DyTb3N4 [Pm-3m, cubic]
functional: r²SCAN
electron density-of-states effective mass: 0.53 m_e
NC (300 K): 9.6e+18 cm^-3
spacing of the two lowest CBs: 0.00 eV
hole effective mass mh*: 0.47 m_e
density-of-states mass md* for holes: 1.2 m_e
VB effective density of states at 300 K: 3.2e+19 cm^-3

PtNaCsF6 [P312, trigonal]
functional: r²SCAN
electron density-of-states effective mass: 15 m_e
NC (300 K): 1.5e+21 cm^-3
spacing of the two lowest CBs: 0.00 eV
hole effective mass mh*: 27 m_e
density-of-states mass md* for holes: 35 m_e
VB effective density of states at 300 K: 5.1e+21 cm^-3

Ca2AgTlCl6 [R3, rhombohedral]
functional: r2SCAN+rVV10
electron density-of-states effective mass: 1.0 m_e
NC (300 K): 2.5e+19 cm^-3
spacing of the two lowest CBs: 1.17 eV
hole effective mass mh*: 23 m_e
density-of-states mass md* for holes: 25 m_e
VB effective density of states at 300 K: 3.1e+21 cm^-3

Co2P2O7 (cobalt pyrophosphate) [P-1, triclinic]
functional: r2SCAN+U
electron density-of-states effective mass: 16 m_e
NC (300 K): 1.6e+21 cm^-3
gap to the next-higher conduction band in the same spin channel: 0.00 eV
hole effective mass mh*: 7.8 m_e
density-of-states mass md* for holes: 10 m_e
VB effective density of states at 300 K: 8e+20 cm^-3

PbBrCl (lead bromochloride) [Pnma, orthorhombic]
functional: r2SCAN+rVV10
electron density-of-states effective mass: 2.1 m_e
NC (300 K): 7.9e+19 cm^-3
spacing of the two lowest CBs: 0.00 eV
hole effective mass mh*: 1.7 m_e
density-of-states mass md* for holes: 3.5 m_e
VB effective density of states at 300 K: 1.7e+20 cm^-3

GaAuS2 [Fdd2, orthorhombic]
functional: r²SCAN
electron density-of-states effective mass: 0.30 m_e
NC (300 K): 4e+18 cm^-3
spacing of the two lowest CBs: 0.92 eV
hole effective mass mh*: 1.3 m_e
density-of-states mass md* for holes: 3.0 m_e
VB effective density of states at 300 K: 1.3e+20 cm^-3

ZrTl2S3 [P21/m, monoclinic]
functional: r2SCAN+rVV10
electron density-of-states effective mass: 2.8 m_e
NC (300 K): 1.2e+20 cm^-3
spacing of the two lowest CBs: 0.17 eV
hole effective mass mh*: 0.41 m_e
density-of-states mass md* for holes: 0.61 m_e
VB effective density of states at 300 K: 1.2e+19 cm^-3

Y2Te3 [C2/m]
functional: r2SCAN+rVV10
electron density-of-states effective mass: 0.64 m_e
NC (300 K): 1.3e+19 cm^-3
spacing of the two lowest CBs: 0.59 eV
hole effective mass mh*: 0.49 m_e
density-of-states mass md* for holes: 0.72 m_e
VB effective density of states at 300 K: 1.5e+19 cm^-3